a Ga dangling bond (backed by three N) with added Cl near the interface of SiO2 on GaN(1-100), 0.6 Å into the GaN from interface 1 by HSE (remark: one site in one model; the site was built around H, so may be tight; a lower structure may be missing; the passivant also bonds to other atoms; its depth differs with its charge; not checked against measurements) => binding energy relative to an isolated Cl atom (positive if bound) with the Fermi level at the valence band maximum of GaN 0.51 eV
Cl at an O vacancy near the interface of amorphous Al2O3 with ZnO(11-20), 0.5 Å into the a-Al2O3 from interface 1 by HSE (remark: one site in one model; a lower structure may be missing; not checked against measurements) => binding energy relative to an isolated Cl atom (positive if bound) with the Fermi level at the valence band maximum of ZnO -0.53 eV, energy gain on capture of a neutral Cl atom from vacuum (Fermi level at the centre of the ZnO gap, positive if exothermic) 0.73 eV, Cl removal energy referenced to the free atom at EF = Ev + Eg of ZnO (positive if bound) 1.99 eV
Si2N2O on Si(001), Si dangling bond (backed by three Si, a centre of the Pb family) with added Cl near the interface, 0.9 angstroms inside the silicon from interface 1 by HSE (remark: one site in one model; the site was built around H, so may be tight; a lower structure may be missing; not checked against measurements) => energy released on binding a free Cl atom, with the defect in charge state 0 both before and after 2.65 eV, BE relative to gas-phase atomic Cl (EF − EV = 0 in Si, positive = favorable binding) 2.53 eV, binding energy Eb with respect to a free Cl atom (EF at Si mid-gap, Eb > 0 if bound) 2.65 eV, Eb vs. free Cl atom (EF = EC of Si, positive if bound) 2.63 eV
•In≡P2O dangling bond with an added Cl, near the Al2O3/InP(001) interface with In termination, 0.4 Å deep in InP, from interface 1 at its cation-terminated top (001) face bordering Al2O3 by HSE (remark: one site in one model; the site was built around H, so may be tight; a lower structure may be missing; the passivant also bonds to other atoms; not checked against measurements) => energy released on binding a free Cl atom, with the defect in charge state 0 both before and after 3.91 eV, Cl removal energy referenced to the free atom at EF = Ev + Eg of InP (positive if bound) 3.91 eV